SnPt₂O₆, sheet / DFT (PBEsol) / ionization energy 6.9 eV
BaMg2S3 (Immm), (010) surface, 7.7 Å film / WC / ionization energy 4.2 eV
AsSe₂ (C2/m), sheet, 2 ML / rVV10 / ionization energy 5.2 eV
BeHg₃S₄ (100) surface (I-42m), film thickness 14.0 Å / WC / ionization energy 6.3 eV